First-principles data

Q: What does r2SCAN meta-GGA give for Hg2Zn5S5Se2 (space group R3m)?
A: The hole mass (harmonic mean over directions) is 0.417 m_e.

Task: estimate the rVV10 result for C6H6Te6 (space group #14) (remark: doubtful).
Answer: hole mass (harmonic mean over directions) 1.260 m_e